First-principles data

At the PET-OMat-S (machine-learned potential) level, the (010) surface plane of ordered Hf0.2Ti0.8N (Immm, no. 71) (8.6 Å film) shows a surface energy γ of 1.11 J/m².

At the r²SCAN level, the (11-20) surface of Cd2Hg2SSe3 (P3m1) (6.4 Å film) shows a CBM depth below vacuum of 4.18 eV.

According to r²SCAN, the Hf_{Nb} defect in m-NbLaO4 (1 in 4) has a lattice constant a of 7.322 Å, a cell parameter along the b axis of 11.50 Å, a c-axis length of 5.208 Å, an average bond length at the dopant site (4 nearest neighbors) of 2.012 Å and a relative change in mean atomic volume of -0.129 %.

According to r²SCAN, the (001) surface of wolframite-type FeMoO4 (P2/c) (7.3 Å film) has an ionization energy of 5.88 eV.

According to N12, ordered In0.5Al0.5P (I-42d, no. 122) has a computed smallest direct gap of 1.890 eV. As measured, In0.5Al0.5P (alloy, F-43m) has a smallest direct gap of 2.61 eV (film, 6e+17 carriers per cm³, p-type cladding layer in laser structure, photoreflectance).

According to HSE06+D3(BJ), a sheet of SnTeS4 (Pmn21) (3 layers) has a computed E_gap of 1.34 eV.

According to r²SCAN, the Zn_{Al} defect (site 2 of 2) in Al2In3Sc3N8 (P3m1, no. 156) (1 in 4) has a net spin magnetic moment per cell of 1 Bohr magnetons and a highest spin magnetic moment among all atomic sites of 0.215 Bohr magnetons.

At the r2SCAN+rVV10 level, the Ba_{K} defect in ScLiK2Cl6 (I4/m, no. 87) (1 in 10) shows a net spin magnetic moment per cell of 1 Bohr magnetons and a highest spin magnetic moment among all atomic sites of 0.171 Bohr magnetons.

At the r2SCAN+D3(BJ) level, the Ga_{Si} defect in SiP2O7 (P2_1/c, no. 14) (1 in 4) shows a computed maximum bandgap in the neighbourhood of the Fermi energy of 6.090 eV and a computed energy gap between occupied and unoccupied states of 0.000 eV.

At the HSE level, SrSb2 (P21/m) shows a density of states within about 0.4 eV of the Fermi energy of 0.160 states/eV per atom.

According to r²SCAN, Cu substituting for Ni in TiRh2Ni (P4/mmm) (1 in 8) has a lattice constant a of 3.837 Å, a c-axis length of 3.579 Å, an average bond length at the dopant site (12 nearest neighbors) of 2.668 Å and a relative change in mean atomic volume of 0.312 %.

At the r2SCAN+rVV10 level, the neutral Zn_{Pt} defect in Zn7Pt (Fm-3m, no. 225) (32-atom cell) shows a density of states within about 0.4 eV of the Fermi energy of 0.282 states/eV per atom.